Simulation summary

We ran r2SCAN on HSE06 geometries on a Sb substitutional on Zn in wurtzite ZnO (charge +2, spin 1/2, about C3v symmetry, nucleus: Zn with 4 O at 1.93 to 2.08 Å, 3.35 Å from the atom with the most spin, mean of 6 alike) (remark: this charge is never the stable one) and found that its zinc-67 nuclear quadrupole coupling constant (NQCC) is 21.8 MHz and its Voronoi atomic spin population ρ is 0.004 electrons.
When a Li substitutional on Zn in InGaZnO4 (indium gallium zinc oxide) (P2/m) (Ga and Zn ordered in rows, charge 0, spin 1/2, about C1 symmetry, nucleus: Zn with 4 O at 1.97 to 2.03 Å, 2.03 Å from the atom with the most spin) is calculated with DD-PBE0 on HSE06 geometries, the zinc-67 nuclear quadrupole coupling constant (NQCC) is 13.5 MHz and the Voronoi atomic spin population ρ is -0.001 electrons.